aqueous conversion of [Cu(C6H6NO6)(H2O)]²⁻ (roughly tetrahedral, singlet, ligand bound by 1 amine N and 2 carboxyl O) to [Cu(C6H6NO6)]²⁻ (tetrahedral, singlet, ligand bound by 1 amine N and 3 carboxyl O), balanced by liquid water; ligand, in any protonation state: nitrilotriacetate by PBE0-D3(BJ)/SMD//B3LYP-D4 with no outer waters (remark: not checked against measurements) => standard Gibbs energy change at 25 °C 2.1 kJ/mol
(0001) face of beta-Si3N4 carrying 6.0 OH and 6.0 NH groups per square nanometer, etch step (*N)SiF3 + HF(g) + H2O(g) → *NH + H2O(g) + SiF4(g) (HF breaking the last Si-N back bond, with H2O as the proton's relay; once the site has reacted with 2 HF), cell area 1.50 nm² by HSE06-D3(BJ)//r2SCAN+rVV10 (remark: r2SCAN+rVV10 missed its lab check on barriers; the surface is metastable, as it has a lower form) => activation barrier (from the adsorbed state) 1.41 eV, transition-state energy (relative to the separated reactants) 0.23 eV, reverse barrier (from the adsorbed products) 1.87 eV
non-crystalline Ga2O3, Ga atom (neighbours O at 1.83, 1.89, 1.91 and 1.96 Å; nearest metal Ga at 3.00 Å; 1.88 Å from the defect) at an O vacancy (charge +1; the missing O was bonded to 3 Ga; nearest metals Ga at 1.6 Å, Ga at 1.9 Å, Ga at 2.3 Å, Ga at 3.0 Å and Ga at 3.7 Å) by HSE06 on r2SCAN geometries (remark: a learned potential made the glass; this form is never the stable one in HSE06) => net s spin on the atom (in its PAW sphere) 0.019 electrons, net p spin on the atom (in its PAW sphere) 0.025 electrons, net d spin on the atom (in its PAW sphere) 0.012 electrons
o-HfO2 (Pca2₁, polar), (001) epitaxial film, in-plane biaxial strain -3% by r2SCAN+rVV10 => volume per cation site 31.78 Å³, mean polar displacement of the anions from their fluorite sites 0.308 Å, mean in-plane stress (positive if tensile) -16.5 GPa
the aqueous equilibrium [Fe(CN)3(H2O)3] + CN⁻ ⇌ [Fe(CN)4(H2O)2]⁻ + H2O, ligand, in any protonation state: cyanide by r2SCAN-D4/SMD//B3LYP-D4 with 12 explicit outer waters (remark: the same calculation in ωB97M-V/SMD missed its lab check; the method's mean absolute error on like measurements is 1.9 log units) => log10 of the binding constant at 25 °C 9.8
MoCl4(ads) → MoCl3(ads) + Cl(ads) on Mo(110) at a Cl precoverage of 5.3 nm⁻², supercell area of 1.12 nm² by harmonic transition-state theory on rev-vdW-DF2 (remark: this method missed its lab check on clean surfaces' barriers; the layer rearranges into a higher form than its reference, and a lower one may exist; it may split as it lands; may be too fast, as any rise to the separated fragments isn't counted; further bonds break past the saddle) => log10 of the forward rate constant in s⁻¹ (200 °C) 6.2, log10 of the forward rate constant in s⁻¹ (300 °C) 7.4, log10 of the forward rate constant in s⁻¹ (400 °C) 8.2
a free-standing (001) film of 6 cation layers cut from non-polar orthorhombic (Pbcn) Hf0.5Zr0.5O2, indexed on a 5.0 × 5.7 × 5.2 Å cell, Hf and Zr in alternate planes, bare by r2SCAN+rVV10 (remark: not checked against measurements; the k-mesh can miss a band edge) => electron affinity (from the bulk band edge, mean of both faces) 2.41 eV
bare α-Al2O3(0001), ordered monolayer of the carboxylic acid C7H6O2 (R-COOH → RCOO* + H*, R = phenyl, H* on a surface anion), 3.41 molecules per nm², 2 per cell by r2SCAN+rVV10 on rev-vdW-DF2 geometries (remark: this kind of calculation missed its lab check; such changes were mostly too negative) => change in work function on coating (the step in the vacuum level, with no band bending) -1.24 eV
pristine AlN(10-10), C atom (in C2H5S; bonded to 3 H and C) of reacted EtSH (split into C2H5S (on Al) and H (on N)), coverage 1.08 × 10¹⁴ cm⁻² by r2SCAN ΔSCF on r2SCAN+rVV10 geometries (remark: not checked against measurements; other products may be lower) => core-level C 1s binding-energy shift (relative to C bonded to 3 H and C in gaseous EtSH) -1.29 eV, initial-state part of the C 1s shift (relative to C bonded to 3 H and C in gaseous EtSH) -0.06 eV, final-state (screening) part of the C 1s shift (relative to C bonded to 3 H and C in gaseous EtSH) -1.23 eV
clean copper (111) surface, reaction HfCp(NMe2)3 → Hf(C5H5)(NMe2)2* + NMe2* (HfCp(NMe2)3 = (cyclopentadienyl)tris(dimethylamido)hafnium) at a full inhibitor layer of hexanethiol (bound by HexSH → C6H13S* + ½ H2; 6.1 per nm²), less one molecule per cell,, cell footprint 1.48 nm², gas pressure set to 10 Pa by transition-state theory on r2SCAN+rVV10 (remark: not checked against measurements; a lower path may exist; a surface atom is drawn up, over an unknown barrier; from a constrained structure, not a true saddle; the final products' energy is unknown; the inhibitors move aside, over an unknown barrier; with estimated vibrations) => log10 of the net rate per site in s⁻¹, ignoring competing reactions (150 °C) -88.2, log10 of the net rate per site in s⁻¹, ignoring competing reactions (250 °C) -72.4, log10 of the net rate per site in s⁻¹, ignoring competing reactions (350 °C) -61.6
gas-phase reaction RhCp(C2H4)(CO) → RhCp(C2H4) + CO by PBE0-D3(BJ) => Rh-C distance to the leaving ligand in the reactant 1.825 Å, total Wiberg-Mayer bond order to the leaving ligand 1.09, relaxed force constant of the bond that breaks 344 N/m, Bader charge on the leaving ligand in the reactant -0.16 e, electronic dissociation energy to unrelaxed fragments 258 kJ/mol
disordered RuO2 layer on Ru(0001), with 3.8 OH per nm² (a model of ruthenium's native oxide), reaction O-H* + RuO4 → O-RuO3(OH)*, 1.57 nm² cell by r2SCAN+rVV10 (remark: this method missed its lab check on barriers; a structure isn't fully relaxed; includes a rearrangement of the surface; its electronic state is in doubt; one patch of a glass that a learned potential made) => activation barrier (from the adsorbed state) 0.71 eV